Computed values

CaSbS₂Br (Pnma, No. 62) by r2SCAN+rVV10 => mass density 3.84 g/cm^3, energy above the convex hull of competing phases 8 meV per atom, E_coh 3.87 eV atom⁻¹
SnGa₂CdAs₄ (I4̄, No. 82) by r2SCAN+rVV10 => mass density 5.56 g/cm^3, energy above the convex hull of competing phases 18 meV per atom, E_coh 3.18 eV atom⁻¹
Al₁₅Mg₂₄TlN₃₂ (P1, No. 1), nonmagnetic calculation by r2SCANh => mass density 3.48 g/cm^3
2H-AlCuO₂ (P6₃/mmc, No. 194) by r2SCAN+rVV10 => mass density 5.18 g/cm^3, energy above the convex hull of competing phases -20 meV per atom, E_coh 5.72 eV atom⁻¹ [measured: AlCuO2 (rhombohedral, R-3m): density 5.104 g/cm³ (X-ray)]
Ga₃Fe₃Mn₂ (C2/m, No. 12) by r2SCAN meta-GGA => mass density 7.68 g/cm^3, E_coh 3.75 eV atom⁻¹, density of states at the Fermi level 0.455 per eV per atom
zincblende CdS by r2SCAN+rVV10 => mass density 4.80 g/cm^3, E_coh 2.97 eV atom⁻¹ [measured: density 4.82 g/cm³ (cubic); CdS (P63mc): cohesive energy 131.6 kcal/mol]
Y3Ni5Al19 (Cmcm) by r2SCAN meta-GGA => mass density 4.12 g/cm^3, energy above the convex hull of competing phases 7 meV per atom, E_coh 4.38 eV atom⁻¹, density of states at the Fermi level 0.26 per eV per atom
TiMnFe4 (F-43m) by r2SCAN meta-GGA => mass density 7.02 g/cm^3, energy above the convex hull of competing phases -8 meV per atom, E_coh 4.55 eV atom⁻¹, density of states at the Fermi level 0.43 per eV per atom
Co₂CuS₄ (Fd3̄m, No. 227) by r2SCAN meta-GGA => mass density 4.91 g/cm^3, energy above the convex hull of competing phases -41 meV per atom, E_coh 4.11 eV atom⁻¹, density of states at the Fermi level 0.58 per eV per atom [measured: density 4.84 g/cm³ (carrollite)]
Al5Ge (Cmmm) by GGA-PBEsol => mass density 3.49 g/cm^3, energy above the convex hull of competing phases 46 meV per atom, density of states at the Fermi level 0.40 per eV per atom
Fe₂CaB₆ (Immm, No. 71), nonmagnetic calculation by r2SCAN meta-GGA => mass density 4.58 g/cm^3, E_coh 5.71 eV atom⁻¹, density of states at the Fermi level 0.43 per eV per atom
Hf₂Sc₃Sb₃ (Pnma, No. 62) by r2SCAN+rVV10 => mass density 7.97 g/cm^3, energy above the convex hull of competing phases 33 meV per atom, E_coh 5.14 eV atom⁻¹, density of states at the Fermi level 0.45 per eV per atom
monoclinic Ga₂O₃ by r2SCAN meta-GGA => mass density 5.93 g/cm^3, E_coh 4.93 eV atom⁻¹ [measured: density 5.88 g/cm³ (beta), cohesive energy 4.9031 eV per atom (β, monoclinic, 0 K)]
fcc Co by r2SCAN meta-GGA => mass density 9.03 g/cm^3, E_coh 4.73 eV atom⁻¹, density of states at the Fermi level 0.619 per eV per atom [measured: density 8.7 g/cm³ (β, fcc (A1), 291 K), cohesive energy 98.7 kcal/mol (heat of sublimation at melting point)]
Ta2As4O15 (P21) by r2SCAN meta-GGA => mass density 4.65 g/cm^3, energy above the convex hull of competing phases 106 meV per atom, E_coh 5.11 eV atom⁻¹
In₄Au₂La (Pnma, No. 62) by BEEF-vdW => mass density 9.45 g/cm^3, density of states at the Fermi level 0.39 per eV per atom